CuEuGe$_{3}$ (space group I4mm) was studied in MACE-MPA-0 (machine-learned potential), where its Voigt–Reuss–Hill shear modulus equals 24.96 GPa, its Hill-averaged Young's modulus equals 65.98 GPa, its C$_{11}$ equals 80.96 GPa, its C$_{12}$ equals 53.49 GPa, its C$_{13}$ equals 49.40 GPa and its C$_{33}$ equals 89.07 GPa.